Computed values

compound	space group	case	method	remark	result	experiment
SnSe	-	sheet, -0.75% biaxial strain in its plane	WC	-	ionization potential 4.25 eV	-
tetragonal SnCuO2	P4mm	-	revPBE+D3(BJ)	-	density of states within about 0.2 eV of the Fermi level 0.363 states/eV per atom; mean Fermi velocity 3.780 10⁵ m/s	-
trigonal InSc2N3	P-3m1	-	PW91	-	calculated smallest direct gap 2.157 eV	-
trigonal Nb5MoCN5	P3m1	at p = 8 GPa	GGA-PBE	-	density of states within about 0.4 eV of the Fermi level 0.483 states/eV per atom	-
layered NiLiO2	R-3m	-	GGA-PBE	-	volume 8.6 Å³ per atom	-
Nb2MnSi6	C222	-	LDA	-	net moment 0.08 μB per atom	-
trigonal PdNiAuGe	P3m1	-	GGA-PBEsol	-	energy of formation 0.02 eV per atom	-
alpha-MnS	Fm-3m	-	WC	not the ground state	elastic constant C12 19.15 GPa; elastic constant C44 28.97 GPa; largest spin moment on one atom 4.125 μB; Poisson's ratio (Hill average) 0.240; longitudinal speed of sound in a polycrystal 5.117 km/s; transverse speed of sound in a polycrystal 2.993 km/s	C12 = 74 GPa (NaCl structure), C44 = 52 GPa (NaCl structure), ordered moment = 5 μB (α, for Mn, low temperature, neutron diffraction)
rock-salt InN	Fm-3m	biaxially strained by +2.4% in the (001) plane, cell otherwise fixed	GFN1-xTB (tight binding)	-	lowest optical phonon at the zone centre (negative if imaginary) 208.4 cm⁻¹	-
WAsBr	-	atomically thin sheet	rev-vdW-DF2	-	work function 4.51 eV	-
hexagonal NbVC2	P-6m2	-	GGA-PBE	-	density of states within about 0.2 eV of the Fermi level 0.284 states/eV per atom	-
orthorhombic Cd2ZnF2Br4	Immm	-	PBEsol+U	-	energy relative to the I4/mmm order -53.02 meV/atom	-